Q: What does DD-RSH-CAM give for manganese at the aluminum position in Al8As7Sb in No. 216 (an ordered alloy, on the 16e site with 3 As + 1 Sb neighbours at a mean 2.49 Å) (remark: a further charge may be stable; this method missed its lab check)?
A: The max. stable charge state q is 0.00 e and the lowest charge state that is stable is -1 e.

Q: What does HSE06 on r2SCAN geometries give for Te substituting for Sb at the Sb core of a 90° Shockley partial in AlSb in No. 216 (Burgers vector 1/6⟨112⟩, line along ⟨110⟩, glide plane (111), core structure: glide set, with the double-period reconstruction, one defect per 17.5 Å of line) (remark: not checked against measurements)?
A: The thermodynamically stable defect charge state at the core, midgap Fermi level is -2 e and the lowest-formation-energy charge state in the bulk crystal, E_F at midgap is 1 e.

Task: estimate the DFT (r2SCAN) result for iron at the hafnium position in hafnon (HfO4Si) (in its lowest form at each charge) (remark: the supercell may bias an open shell's anisotropy; not checked against measurements).
Answer: linear strain dependence of the formation energy under in-plane biaxial tension on (001), defect charge -1, Fermi level pinned at the valence band edge 90 meV/% and linear coefficient of E_f(ε) for uniaxial stress in the [100] direction, ε > 0 in tension, charge state -1, ε_F at the VBM 43 meV/%

Task: estimate the HSE06 on r2SCAN+rVV10 geometries result for wurtzite GaN with Mg on 25% of the cation sites and W on 8.33% of the cation sites (stress-free, one quasi-random Ga32Mg12W4N48 cell) (remark: this method missed its lab check).
Answer: calculated bandgap energy (counting any defect levels) 1.55 eV

Task: estimate the hybrid DFT (HSE06) result for a complex of fluorine at the oxygen position and carbon at the oxygen position in corundum (Al2O3) (charge 0, spin 1/2, about C1 symmetry, nucleus: Al with 4 O at 1.79 to 1.98 Å and 1 C at 1.93 Å, 1.93 Å from the atom with the most spin).
Answer: quadrupole coupling constant C_Q(²⁷Al) -14.1 MHz, quadrupolar asymmetry parameter η_Q 0.20, net unpaired spin inside the atomic Voronoi polyhedron 0.021 electrons, PAW-sphere s spin population of the atom 0.004 electrons, l = 1 component of the spin population in the atom's PAW sphere 0.006 electrons and N_d↑ − N_d↓ in the atom's PAW sphere 0.004 electrons

Task: estimate the DFT (r2SCAN) result for an O atom (bonded to 3 In and 1 Zn; 2.62 Å from the defect) at interstitial H (charge -1; as H on metal; nearest metals Zn at 1.6 Å, Zn at 1.9 Å, In at 2.0 Å, Zn at 2.2 Å and In at 3.4 Å) in amorphous In-Ga-Zn-O (In:Ga:Zn = 5:1:6) (remark: not checked against measurements; a learned potential made the glass; usually not the lowest form at this charge; without the cell's charged background, about 0.2 eV higher per unit of positive charge; with the core hole its sign may differ).
Answer: O 1s binding energy shift in the initial-state approximation, relative to the O mean in the pristine film 0.07 eV and initial-state O 1s core-level shift (CLS) from the same atom's binding energy in the pristine structure -0.18 eV

Task: estimate the DD-r2SCAN result for a complex of a substitutional tellurium impurity and a substitutional bismuth impurity in Si (net spin 1 μB at charge +2 and 0 μB at charge +1) (remark: one charge is never the lowest (negative U); it has rearranged away from the named sites; the pair isn't bound at some charges; other motions may carry the capture; such barriers missed their lab check, and real ones can be far lower).
Answer: Marcus barrier for conduction-band electron capture by the +2 charge state 0.25 eV

Task: estimate the r2SCAN+rVV10 on rev-vdW-DF2 geometries result for an ordered monolayer of the phosphonic acid C11H26NO3P (R-PO(OH)2 → RPO3H* + ½ H2, R = 11-aminoundecyl) on clean Ir(111) (5.24 molecules per nm², 1 per cell) (remark: not checked against measurements).
Answer: work function of the bare surface 5.64 eV

Task: estimate the result of a mean-field microkinetic model on r2SCAN+rVV10//rev-vdW-DF2 (worse than guessing on published processes) for thermal atomic layer deposition of copper on Cu(111) from Cu(hfac)(cod) and O3, dosed in that order (doses: 10 Pa for 2 s then 100 Pa for 10 s, with 5 s purges, cod: 1,5-cyclooctadiene, hfac: hexafluoroacetylacetonate) (remark: this model missed its lab check; the growth of metal is probably false, as such processes give oxides; the precursor already loosens a ligand as it lands; the model has no sink for the precursor's carbon, so any that stays limits growth; saturation is unsure, as dense layers rebuild the surface; no growth of Cu, with solid C favoured; that may be false, as this functional puts deposition too far uphill).
Answer: net growth per cycle of copper at a deposition temperature of 100 °C 0.00 atoms/nm² and net growth per cycle of copper at a deposition temperature of 200 °C 0.00 atoms/nm²

Task: estimate the r2SCAN+rVV10 result for a Si dangling bond back-bonded to three O atoms near the interface of SiO2 on Si0.5Ge0.5(001) strained to Si (3.6 Å into the amorphous SiO2 from interface 2, total charge 0, reaction: Si-F + H2O → Si-OH + HF) (remark: one path at one site in one model; not checked against measurements).
Answer: ΔE‡ (forward) 1.25 eV

Q: What does RPBE on rescaled r2SCAN geometries give for F trapped at a vacancy of Ta in Ta4N5 in I4/m (F next to 2 Ta and 3 N, including the vacancy's formation, F taken from HF with release of H2, removed Ta referred to the pure element) (remark: not checked against measurements)?
A: The E_sol (no ZPE) is 4.24 eV and the ZPE-corrected solution energy (ZPE from r2SCAN) is 4.21 eV.

Q: What does RPBE//r2SCAN+rVV10 give for the reaction O-AlMeCl* + H2O → O-AlCl(OH)* + CH4 (co-reactant's ligand exchange; following O-H* + AlMe2Cl → O-AlMeCl* + CH4; the grafted Al is bonded to two O and one OH of the surface) on hydroxylated monoclinic HfO2(001), with 7.6 bridging OH per nm² (1.06 nm² cell) (remark: r2SCAN+rVV10 missed its lab check on barriers; the barrier may be largely the molecule's release from another site)?
A: The forward barrier from the adsorbed state is 1.03 eV, the energy of the transition state with respect to the infinitely separated reactants is 0.69 eV and the reverse energy barrier from the product state before desorption is 2.00 eV.

Q: What does DFT (LDA) give for antipolar orthorhombic (Pbca) HfO2 with Be on 3.12% of the cation sites and compensating vacancies on 1.56% of the O sites (clamped to the polar phase's (001) plane at +2% biaxial strain, in its own lowest orientation, one quasi-random Hf31BeO63 cell) (remark: not checked against measurements)?
A: The shortest cell edge in the pseudocubic setting is 4.873 Å, the intermediate pseudocubic lattice constant is 5.092 Å and the longest pseudocubic axis is 5.286 Å.

Q: What does HISS give for silver at the silicon position in zinc-blende GeSi (an ordered alloy, net spin 2 μB at charge -1 and 1 μB at charge -2) (remark: the spin is unsure)?
A: The total mass-weighted distortion ΔQ (-1/-2) is 2.06 amu^½ Å and the largest shift in atomic position between the relaxed -1 and -2 charge states is 0.07 Å.

Task: estimate the binary-encounter-Bethe (BEB) theory on G0W0 levels//ωB97X-D3(BJ) result for gaseous Si(OH) (name: hydroxosilicon) (remark: this method missed its lab check).
Answer: maximum total ionisation cross section by electron impact 5.81 Å²

Q: What does ωB97M-V//ωB97X-D3(BJ) give for the gas-phase dissociation ZrCl2(NMe2)⁺ → ZrCl2 + NMe2⁺ (rearranged) (remark: not checked against measurements)?
A: The E_diss at 0 K is 3.03 eV.

Task: estimate the HSE06 on r2SCAN geometries result for an H atom (neighbours Ga at 1.74 Å (which has 4 O), In at 1.99 Å (5 O); nearest O at 2.48 and 2.48 Å) at an O vacancy holding two H (charge 0; as two H on metals; the missing O was bonded to 1 In and 2 Ga; nearest metals Ga at 2.0 Å, In at 2.0 Å, Ga at 2.4 Å, Ga at 3.0 Å and Ga at 3.2 Å) in In-Ga-O in the amorphous phase (In:Ga at. ratio 1:5) (remark: such values missed their lab check, which had only other elements; a learned potential made the glass).
Answer: quadrupolar coupling C_Q(²H) 0.040 MHz and η_Q 0.84

Q: What does a mean-field microkinetic model on optB88-vdW//rev-vdW-DF2 (worse than guessing on published processes) give for thermal ALD of Ni on an Ni(111) substrate with sequential Ni(CH2CHCH2)Cp and H2O2 exposures, Ni(CH2CHCH2)Cp first (doses: 10 Pa for 2 s then 100 Pa for 10 s, with 5 s purges) (remark: this model missed its lab check; the model has no sink for the precursor's carbon, so any that stays limits growth; self-limited growth)?
A: The net growth per cycle of nickel at a deposition temperature of 300 °C is 2.5 atoms/nm² and the net growth per cycle of nickel at a deposition temperature of 400 °C is 3.1 atoms/nm².

Q: What does ωB97M-V//ωB97X-D3(BJ) give for the gas-phase abstraction SiH(CH3)3 + CF3 → SiH(CH2)(CH3)2 + CHF3 (remark: this method missed its lab check on activation energies)?
A: The Δ‡H at 298 K (doublet PES, referenced to separated reactants) is 32.7 kJ/mol.

Task: estimate the hybrid DFT (HSE06) result for Cd on In's site in InAlP2 in P-4m2 (with the pure elements as reservoirs) (remark: not checked against measurements).
Answer: defect formation energy with E_F halfway between the VBM and CBM 0.59 eV, favored charge state for the Fermi level at the gap center -1 e, formation energy (charge 0, Fermi level at VBM) 1.45 eV and formation energy (charge -1, Fermi level at VBM) 1.72 eV

Task: estimate the CCSD(T)//ωB97X-D3(BJ) result for the gas-phase dissociative electron attachment e⁻ + Si(OH)(OEt)2 → Si(OH)(OEt) + OEt⁻ (remark: not checked against measurements).
Answer: 0 K thermochemical limit for the reaction 1.18 eV

Task: estimate the r2SCAN+rVV10 result for Hf(NMe2)4 adsorbed on fluorinated anatase TiO2(001), with 4.7 terminal F per nm² (coverage 0.78 per nm², intact) (remark: the real surface's reconstruction is left out; at best metastable, as a reacted form is lower in r2SCAN+rVV10).
Answer: surface distortion energy 1.77 eV, adsorbate contribution to the deformation energy 1.99 eV, interaction term of the adsorption energy, with adsorbate and surface in their deformed geometries -6.83 eV and ΔE_c,nl on adsorption (nonlocal dispersion term) -1.09 eV

Q: What does r2SCAN+rVV10 give for a loss peak (mostly the O-H stretch of OH bonded to Ga) in the infrared difference spectrum (after less before, reacting groups only, field normal to the surface, 20 cm-1 line width) of the step O-AlCl2* + H2O → O-AlCl(OH)* + HCl (earlier: AlCl3 monomer binds at O-H and loses Cl as HCl) on amorphous InGaZnO4 with 6.9 OH per nm² (1.2 nm² cell) (remark: such values missed their lab check in r2SCAN+rVV10; one small patch, and a learned potential made the glass; noisy force constants; the product may have lower forms)?
A: The harmonic vibrational frequency is 3813 cm⁻¹.

Task: estimate the DFT (r2SCAN) result for RhSi in P213 (B20 structure, in shear on (001) along [100], other stresses relaxed) (remark: not checked against measurements).
Answer: shear strain (engineering) at peak stress 17.5 %

Task: estimate the hybrid DFT (HSE06) result for Si on Ga's site next to interstitial H in wurtzite GaN in P63mc (net spin 1 μB at charge +1 and 0 μB at charge 0) (remark: one charge is never the lowest (negative U); the pair isn't bound at some charges; such values missed their lab check).
Answer: E_rel (q = +1, from the q = 0 geometry) 1.09 eV, S (q = +1, from the q = 0 geometry) 21, effective mode energy in charge state +1, one-dimensional +1/0 configuration coordinate 48 meV, E_rel (q = 0, from the q = +1 geometry) 1.28 eV, S (q = 0, from the q = +1 geometry) 20 and effective mode energy in charge state 0, one-dimensional +1/0 configuration coordinate 63 meV

Task: estimate the harmonic transition-state theory on RPBE//rev-vdW-DF2 result for AlCl3* → AlCl2* + Cl* on the Al-terminated Al3Ti(110) surface with 3.6 CH3CH(CH3)O/nm² preadsorbed (1.4 nm² cell) (remark: the layer rearranges into a higher form than its reference, and a lower one may exist; no saddle was found on the path; may be too fast, as any rise to the separated fragments isn't counted).
Answer: log10 of the unblocked reaction probability per gas-surface encounter at 300 °C (no blocking by the layer) -5.4

Task: estimate the DFT (PBEsol) result for a 6-atom Ag cluster on Mo(110), with half a layer of O in threefold hollows (2×1) (lowest form found, unreacted with the surface) (remark: the same calculation in r2SCAN+rVV10 missed its lab check; a larger cell may hold a lower, longer shape).
Answer: binding energy per atom relative to isolated adatoms (positive = bound) 0.08 eV, energy to remove one atom from the cluster as an isolated adatom 0.23 eV, energy per metal atom referenced to the bulk phase of the metal 0.68 eV, E_bind per atom, free-atom reference (positive = stable) 2.41 eV and energy required to break up into separate 3- and 3-atom clusters on the surface -0.75 eV

Q: What does r2SCAN on HSE06 geometries give for a complex of a vacancy on the oxygen sublattice and lanthanum at the zirconium position in m-O2Zr (charge 0, spin 1/2, on the O site with 3 Zr at a mean 2.09 Å, about C1 symmetry, nucleus: Zr with 6 O at 2.07 to 2.17 Å, 3.6 Å from the atom with the most spin) (remark: hardly checked against measurements for such a metal; much of the isotropic part may be the PAW potential's error; the isotropic part is numerically unsure by about 3 MHz; the orbital term is left out, and may be large; the isotropic part lacks core polarization; in a test radical the isotropic part was over 25% off the all-electron value)?
A: The isotropic component of the ⁹¹Zr hyperfine tensor is -80.8 MHz.

Q: What does hybrid DFT (HSE06) give for N_O near the a-HfO2/a-In3GaZn2O8 interface (0.5 Å into the amorphous HfO2 from interface 1, at a site bonded to 2 Hf + 1 In + 1 Zn, Fermi level at the VBM of amorphous In3GaZn2O8, against N2 molecules and O2 molecules) (remark: one site in one model; not converged with the cell's size; not checked against measurements)?
A: The E_f (q = +2) is 2.08 eV.

Q: What does r2SCAN-D4//ωB97X-D3(BJ) give for the formation of SiH2I and SiCl3I from SiH2I2 and SiCl3 via gas-phase abstraction (remark: the same calculation in ωB97M-V missed its lab check on activation energies; the saddle lies below the separated products)?
A: The Δ‡H at 298 K (doublet PES, referenced to separated reactants) is -0.5 kJ/mol.

Task: estimate the hybrid DFT (HSE06) result for a Si vacancy near the interface of Si3N4 on Si(111) (0.7 Å into the Si from interface 1, at a site bonded to 1 N + 3 Si) (remark: one site in one model; a nearby site is lower; a lower state of another sort isn't counted; this method missed its lab check).
Answer: defect level for the vertical transition from charge 0 to -1, measured from the silicon valence band edge 0.98 eV, E_relax after vertical transition (0 → -1) 0.19 eV, defect level for the vertical transition from charge -1 to 0, measured from the silicon valence band edge 0.61 eV, E_relax after vertical transition (-1 → 0) 0.18 eV and mass-weighted distortion ΔQ (0/-1) 1.4 amu^½ Å

Q: What does TASK give for W_Ga near the a-HfO2/a-InGa3Zn2O8 interface (1.5 Å into the amorphous InGa3Zn2O8 from interface 1) (remark: one site in one model; shallow levels aren't counted; includes a wider rearrangement of the stack)?
A: The charge state stable throughout the band gap of amorphous InGa3Zn2O8 is 3 e.